Calculated properties

Calculations on monoclinic C<sub>20</sub>H<sub>18</sub>O<sub>2</sub>N<sub>4</sub> (C2/m) with G0W0 with the Bethe-Salpeter equation (from r2SCAN) yield a lowest G₀W₀-BSE excitation energy at Q = 0 of 2.05 eV, a theoretical excitonic binding energy entering the optical bandgap of 0.56 eV and a binding energy E<sub>b</sub> of the lowest singlet exciton (G₀W₀ bands) of 0.56 eV.

With G0W0 with the Bethe-Salpeter equation (from r2SCAN), we obtain for BeB2O4 (Pna21) a lowest G₀W₀-BSE excitation energy at Q = 0 of 10.73 eV and a theoretical excitonic binding energy entering the optical bandgap of 1.27 eV.